| Crystal | Method | Interlayer adhesion energy [meV/Å^2] | van der Waals gap [Å] | Interface dipole (ID) [eV] |
|---|---|---|---|---|
| Mo0.75W0.25Te2 on WSe2 | r2SCAN+rVV10 | 17.32 | 3.736 | -0.044 |
| PtSeS/HfSe2 heterobilayer | r2SCAN+rVV10 | 14.35 | 3.356 | 0.051 |